Simulation summary

According to PBEsol, MgHgS2 [R-3m] (-0.5% biaxial strain in the (0001) plane) has a V/N of 23.7 Å^3/atom.
According to PBEsol, tetragonal Pt2NiRu5 [I4/mmm] has a C33 of 457.6 GPa, a C44 of 207.1 GPa, a Poisson's ratio (Voigt–Reuss–Hill average) of 0.275, a speed of sound (longitudinal, polycrystalline) of 6.033 km s⁻¹, a speed of sound (shear waves, polycrystal) of 3.359 km s⁻¹ and a Debye temperature from elastic constants of 468.6 K.